DFT results

Calculations on decomposition of surface-bound SiCl$_3$CH$_3$ to CH$_3$* and SiCl$_3$* on Ru/Si-terminated CsCl-type RuSi (110) with harmonic transition-state theory on optB88-vdW//rev-vdW-DF2 (remark: the same calculation in rev-vdW-DF2 missed its lab check on barriers; DFT didn't follow the whole path; an earlier saddle may be higher; further bonds break past the saddle) yield a log₁₀ of the forward rate constant k$_f$ (s⁻¹) at 200 °C of 2.2, a log₁₀ of the forward rate constant k$_f$ (s⁻¹) at 300 °C of 3.8, a log₁₀ of the forward rate constant k$_f$ (s⁻¹) at 400 °C of 4.9, a log10 of the backward rate constant in site⁻¹ s⁻¹ at 300 °C and unit coverages of 0.5 and a log10 of the reactive sticking probability at 300 °C of -8.1.
With harmonic transition-state theory on RPBE//rev-vdW-DF2, we obtain for the ring-opening step cyclo[CCCHCHCHCH]* -> CHCHCHCHCC* on the Mo(111) surface a log₁₀ of the forward rate constant k$_f$ (s⁻¹) at 200 °C of 5.8, a log₁₀ of the forward rate constant k$_f$ (s⁻¹) at 300 °C of 7.0, a log₁₀ of the forward rate constant k$_f$ (s⁻¹) at 400 °C of 7.9 and a 300 °C reverse rate constant, log10(k/s⁻¹) of 4.5.
Calculations on the reaction cyclo[CH(O)CH2CH2CHCHCH]* + O* → cyclo[CCHCH(O)CH2CH2CH]* + OH* on Ru(0001) with harmonic transition-state theory on RPBE//rev-vdW-DF2 yield a log10 of the forward rate constant in s⁻¹ at 200 °C, per site at unit coverages of -3.3, a log10 of the forward rate constant in s⁻¹ at 300 °C, per site at unit coverages of -0.4, a log10 of the forward rate constant in s⁻¹ at 400 °C, per site at unit coverages of 1.7 and a log10 of the backward rate constant in site⁻¹ s⁻¹ at 300 °C and unit coverages of 5.3.
With harmonic transition-state theory on optB88-vdW//rev-vdW-DF2, we obtain for Ta(NH$_3$)F$_5$* → Ta(NH$_3$)F$_4$* + F* on the N-terminated ε-TaN(10-11) surface (remark: the same calculation in rev-vdW-DF2 missed its lab check on barriers) a log₁₀ of the forward rate constant k$_f$ (s⁻¹) at 200 °C of 10.3, a log₁₀ of the forward rate constant k$_f$ (s⁻¹) at 300 °C of 10.8, a log₁₀ of the forward rate constant k$_f$ (s⁻¹) at 400 °C of 11.1 and a log10 of the backward rate constant in site⁻¹ s⁻¹ at 300 °C and unit coverages of 1.3.
With harmonic transition-state theory on r2SCAN+rVV10//rev-vdW-DF2, we obtain for CH$_2$NH(a) → CH$_2$(a) + NH(a) on the platinum (111) surface (remark: the same calculation in rev-vdW-DF2 missed its lab check on barriers) a log₁₀ of the forward rate constant k$_f$ (s⁻¹) at 200 °C of -4.9, a log₁₀ of the forward rate constant k$_f$ (s⁻¹) at 300 °C of -1.6, a log₁₀ of the forward rate constant k$_f$ (s⁻¹) at 400 °C of 0.7, a log10 of the backward rate constant in site⁻¹ s⁻¹ at 300 °C and unit coverages of -2.7 and a log10 of the reactive sticking probability at 300 °C of -3.7.
With harmonic transition-state theory on RPBE//rev-vdW-DF2, we obtain for the reaction SiCH3* → CH3* + Si* on Ni-terminated δ-Ni2Si(100) (axes b < a < c) (remark: the surface itself rearranges) a log₁₀ of the forward rate constant k$_f$ (s⁻¹) at 200 °C of 3.1, a log₁₀ of the forward rate constant k$_f$ (s⁻¹) at 300 °C of 4.8, a log₁₀ of the forward rate constant k$_f$ (s⁻¹) at 400 °C of 6.1 and a log10 of the backward rate constant in site⁻¹ s⁻¹ at 300 °C and unit coverages of 9.6.
Calculations on the reaction Rh(Cp)* → Rh* + (Cp)* on Rh(211) with harmonic transition-state theory on rev-vdW-DF2 (remark: this method missed its lab check on barriers) yield a log₁₀ of the forward rate constant k$_f$ (s⁻¹) at 200 °C of 8.0, a log₁₀ of the forward rate constant k$_f$ (s⁻¹) at 300 °C of 8.8, a log₁₀ of the forward rate constant k$_f$ (s⁻¹) at 400 °C of 9.4 and a log10 of the backward rate constant in site⁻¹ s⁻¹ at 300 °C and unit coverages of 9.8.
Calculations on the reaction CO* → C* + O* on Al/Ni-terminated NiAl(110) precovered with 8.5 CO per nm² (0.94 nm² cell) with harmonic transition-state theory on RPBE//rev-vdW-DF2 (remark: the barrier may be too high, as the path starts above the reactants' lowest state; the saddle has no imaginary mode on a rigid slab; the surface itself rearranges; the saddle is mainly another motion than the bond's breaking; the reactant is unbound in this method, so this means little) yield a log₁₀ of the forward rate constant k$_f$ (s⁻¹) at 200 °C of -9.9, a log₁₀ of the forward rate constant k$_f$ (s⁻¹) at 300 °C of -6.1 and a log₁₀ of the forward rate constant k$_f$ (s⁻¹) at 400 °C of -3.5.